| crystal | space group | functional | result |
|---|---|---|---|
| IrAl4Ge | I41/amd | r²SCAN | plasma energy 4.94 eV; r.m.s. Fermi speed 7.88 ×10⁵ m/s; λ × ρ0 17.1 ×10⁻¹⁶ Ω m²; minimum unscreened plasma frequency 4.92 eV; ħω_p (max) 4.99 eV; resistivity–mean free path product along the best axis 16.8 ×10⁻¹⁶ Ω m² |
| La4AgIn3 | P4/mmm | r²SCAN | interband ε2 at 0.5 eV 44; interband ε2 at 0.75 eV 44; interband ε2 at 1 eV 38; interband ε2 at 1.25 eV 31; interband ε2 at 1.5 eV 25; interband ε2 at 2 eV 24 |
| Ge2SiAs3 | C2/m | r2SCAN+rVV10 | average QTAIM atomic volume of Ge 19.6 Å³; average QTAIM atomic volume of Si 15.3 Å³; average QTAIM atomic volume of As 28.6 Å³ |
| Ac₄Mg₃Cd | P4/mmm | r²SCAN | average net Bader charge per Ac atom 0.80 e; average net Bader charge per Mg atom -0.64 e; average net Bader charge per Cd atom -1.28 e |
| RbNaAgAs | P2₁/m | r2SCAN+rVV10 shifted to the HSE06 gap | zero-frequency electronic refractive index 2.75; high-frequency dielectric constant ε∞ 7.55; refractive index at 589 nm 3.20; birefringence Δn at long wavelengths 0.580; refractive-index anisotropy at 589 nm 0.669; direct optical absorption onset E_onset at 1 μm⁻¹ 1.75 eV |
| Ba2PtInO6 | R-3m | r²SCAN | electron occupation of the 5p subshell per indium atom 0.7; In 5p-band center vs. EF (occupied states) -4.07 eV; electron occupation of the 2p subshell per oxygen atom 5.0; O 2p-band center vs. EF (occupied states) -2.56 eV |
| RbPuGeS₃ | P2₁/m | r2SCAN+rVV10 | CBM effective mass 0.73 m_0 |
| C₁₀H₇BF₂N₂O₂ | P-1 | r2SCAN+rVV10 | average net Bader charge per C atom 0.38 e; average net Bader charge per H atom 0.12 e; average net Bader charge per B atom 2.45 e; average net Bader charge per O atom -1.25 e; average net Bader charge per N atom -1.42 e; average net Bader charge per F atom -0.86 e |
| La₆RhZn₅ | Immm | r²SCAN | volume 26 A^3/atom |
| La2Au12Si7 | P-3 | r²SCAN | La-5d N(EF) per eV per La atom 0.42; La-4f N(EF) per eV per La atom 0.088; Au-5d N(EF) per eV per Au atom 0.083; Si-3p N(EF) per eV per Si atom 0.32 |
| Fr₃Rb₂IO₆ | C2/m | r²SCAN | average net Bader charge per Fr atom 0.84 e; average net Bader charge per Rb atom 0.84 e; average net Bader charge per I atom 3.51 e; average net Bader charge per O atom -1.29 e |
| Rb₂NaScAt₆ | Fm-3m | r2SCAN+rVV10 | volume 45 A^3/atom |